## Ra3CaO4 (C2/m)
r²SCAN results
particle elongation (Gibbs–Wulff construction): 1.26
flatness of the crystal's equilibrium form: 1.04
average surface energy of the equilibrium crystal shape: 0.37 J m⁻²
formation energy E_f of 5 nm NPs: -2.529 eV per atom

## anti-CdI2-type Ti2O (P-3m1)
r2SCAN+rVV10 results
particle elongation (Gibbs–Wulff construction): 1
flatness of the crystal's equilibrium form: 1.082
average surface energy of the equilibrium crystal shape: 2.20 J m⁻²
formation energy E_f of 5 nm NPs: -1.810 eV per atom
equilibrium morphology sphericity: 0.91

## Sc3Ir2Cu (Cmmm)
r²SCAN results
particle elongation (Gibbs–Wulff construction): 1.04
flatness of the crystal's equilibrium form: 1.03
area fraction of the dominant facet family in the Wulff shape: 40 %
average surface energy of the equilibrium crystal shape: 1.72 J m⁻²
formation energy E_f of 5 nm NPs: -0.628 eV per atom
equilibrium morphology sphericity: 0.95

## SrPt5Si12 (C2/m)
r²SCAN results
particle elongation (Gibbs–Wulff construction): 1.04
flatness of the crystal's equilibrium form: 1.237
area fraction of the dominant facet family in the Wulff shape: 16 %
average surface energy of the equilibrium crystal shape: 1.17 J m⁻²
formation energy E_f of 5 nm NPs: -0.342 eV per atom
equilibrium morphology sphericity: 0.94

## Sr2Au3Sn5 (Cmc2_1)
r2SCAN+rVV10 results
particle elongation (Gibbs–Wulff construction): 1.19
flatness of the crystal's equilibrium form: 1.082
area fraction of the dominant facet family in the Wulff shape: 26 %
average surface energy of the equilibrium crystal shape: 0.65 J m⁻²
formation energy E_f of 5 nm NPs: -0.360 eV per atom

## Mg2NbN3 (C2/c)
r²SCAN results
particle elongation (Gibbs–Wulff construction): 1.06
flatness of the crystal's equilibrium form: 1.43
area fraction of the dominant facet family in the Wulff shape: 35 %
average surface energy of the equilibrium crystal shape: 1.377 J m⁻²
formation energy E_f of 5 nm NPs: -1.097 eV per atom
equilibrium morphology sphericity: 0.87

## Sr2Pd6Sn (C2/m)
r2SCAN+rVV10 results
particle elongation (Gibbs–Wulff construction): 1.03
flatness of the crystal's equilibrium form: 1.03
area fraction of the dominant facet family in the Wulff shape: 11 %
average surface energy of the equilibrium crystal shape: 1.31 J m⁻²
formation energy E_f of 5 nm NPs: -0.389 eV per atom
equilibrium morphology sphericity: 0.97

## Sr3AlAs3 (Cmce)
r2SCAN+rVV10 results
particle elongation (Gibbs–Wulff construction): 1.23
flatness of the crystal's equilibrium form: 1.043
area fraction of the dominant facet family in the Wulff shape: 35 %
average surface energy of the equilibrium crystal shape: 0.65 J m⁻²
formation energy E_f of 5 nm NPs: -1.117 eV per atom
equilibrium morphology sphericity: 0.85

## MgRh6Si4 (P-6m2)
r²SCAN results
particle elongation (Gibbs–Wulff construction): 1
flatness of the crystal's equilibrium form: 1.082
area fraction of the dominant facet family in the Wulff shape: 41 %
average surface energy of the equilibrium crystal shape: 1.95 J m⁻²
formation energy E_f of 5 nm NPs: -0.635 eV per atom
equilibrium morphology sphericity: 0.96

## MgHf3N4 (Pm-3m)
r²SCAN results
particle elongation (Gibbs–Wulff construction): 1
flatness of the crystal's equilibrium form: 1
area fraction of the dominant facet family in the Wulff shape: 100 %
average surface energy of the equilibrium crystal shape: 1.608 J m⁻²
formation energy E_f of 5 nm NPs: -1.657 eV per atom
equilibrium morphology sphericity: 0.81

## BaMgIn11 (C2/m)
r2SCAN+rVV10 results
particle elongation (Gibbs–Wulff construction): 1.03
flatness of the crystal's equilibrium form: 1.079
area fraction of the dominant facet family in the Wulff shape: 23 %
average surface energy of the equilibrium crystal shape: 0.56 J m⁻²
formation energy E_f of 5 nm NPs: -0.053 eV per atom
equilibrium morphology sphericity: 0.96

## Ba3WN4 (Pbca)
r²SCAN results
particle elongation (Gibbs–Wulff construction): 1.14
flatness of the crystal's equilibrium form: 1.153
area fraction of the dominant facet family in the Wulff shape: 50 %
average surface energy of the equilibrium crystal shape: 0.62 J m⁻²
formation energy E_f of 5 nm NPs: -1.022 eV per atom
equilibrium morphology sphericity: 0.86

## chalcopyrite AgInSe2 (I-42d)
r2SCAN+rVV10 results
particle elongation (Gibbs–Wulff construction): 1.2
flatness of the crystal's equilibrium form: 1
area fraction of the dominant facet family in the Wulff shape: 43 %
average surface energy of the equilibrium crystal shape: 0.47 J m⁻²
formation energy E_f of 5 nm NPs: -0.394 eV per atom
equilibrium morphology sphericity: 0.93

## Nb3P (I-4)
r²SCAN results
particle elongation (Gibbs–Wulff construction): 1.05
flatness of the crystal's equilibrium form: 1
area fraction of the dominant facet family in the Wulff shape: 25 %
average surface energy of the equilibrium crystal shape: 2.28 J m⁻²
formation energy E_f of 5 nm NPs: -0.411 eV per atom
equilibrium morphology sphericity: 0.97

## Pd3Te4 (C2/m)
r²SCAN results
particle elongation (Gibbs–Wulff construction): 1.1
flatness of the crystal's equilibrium form: 1.51
area fraction of the dominant facet family in the Wulff shape: 32 %
average surface energy of the equilibrium crystal shape: 0.332 J m⁻²
formation energy E_f of 5 nm NPs: -0.277 eV per atom
equilibrium morphology sphericity: 0.87

## FeB-type ThSi
r2SCAN+rVV10 results
particle elongation (Gibbs–Wulff construction): 1.12
flatness of the crystal's equilibrium form: 1.05
area fraction of the dominant facet family in the Wulff shape: 20 %
average surface energy of the equilibrium crystal shape: 1.452 J m⁻²
formation energy E_f of 5 nm NPs: -0.450 eV per atom
equilibrium morphology sphericity: 0.95

## Ba2Sr6Ag (Fm-3m)
r2SCAN+rVV10 results
particle elongation (Gibbs–Wulff construction): 1
flatness of the crystal's equilibrium form: 1
average surface energy of the equilibrium crystal shape: 0.383 J m⁻²
formation energy E_f of 5 nm NPs: 0.120 eV per atom
equilibrium morphology sphericity: 0.93

## BeGeSb2 (I-42d)
r2SCAN+rVV10 results
particle elongation (Gibbs–Wulff construction): 1.01
flatness of the crystal's equilibrium form: 1
average surface energy of the equilibrium crystal shape: 0.873 J m⁻²
formation energy E_f of 5 nm NPs: 0.186 eV per atom
equilibrium morphology sphericity: 0.97

## Ba(BF4)F (Pmn21)
r²SCAN results
particle elongation (Gibbs–Wulff construction): 1.04

## SrIr2Si2 (I4/mmm)
r²SCAN results
particle elongation (Gibbs–Wulff construction): 1
flatness of the crystal's equilibrium form: 1.45
area fraction of the dominant facet family in the Wulff shape: 26.5 %
average surface energy of the equilibrium crystal shape: 1.49 J m⁻²
formation energy E_f of 5 nm NPs: -0.747 eV per atom
equilibrium morphology sphericity: 0.94

## Np2Ni3Si (P6_3/mmc)
r²SCAN results
particle elongation (Gibbs–Wulff construction): 1
flatness of the crystal's equilibrium form: 1

## Zr2Co2Zn (Immm)
r²SCAN results
particle elongation (Gibbs–Wulff construction): 1.04
flatness of the crystal's equilibrium form: 1.06
area fraction of the dominant facet family in the Wulff shape: 37 %
average surface energy of the equilibrium crystal shape: 1.98 J m⁻²
formation energy E_f of 5 nm NPs: -0.030 eV per atom
equilibrium morphology sphericity: 0.96

## Ni2MnGa (I4/mmm)
r²SCAN results
particle elongation (Gibbs–Wulff construction): 1
flatness of the crystal's equilibrium form: 1.04
average surface energy of the equilibrium crystal shape: 1.753 J m⁻²
formation energy E_f of 5 nm NPs: -0.219 eV per atom
equilibrium morphology sphericity: 0.92

## Sr2Cu2ZrS5 (C2/m)
r²SCAN results
particle elongation (Gibbs–Wulff construction): 1.44
flatness of the crystal's equilibrium form: 1.39
area fraction of the dominant facet family in the Wulff shape: 45 %
average surface energy of the equilibrium crystal shape: 0.46 J m⁻²
formation energy E_f of 5 nm NPs: -1.564 eV per atom
equilibrium morphology sphericity: 0.82